Calculated properties

R3c LiNbO₃ with a 180° domain wall on (11-20) (the Y wall) was studied in r2SCAN+rVV10, where its δDW (2ξ of tanh profile) equals 2.5 Å.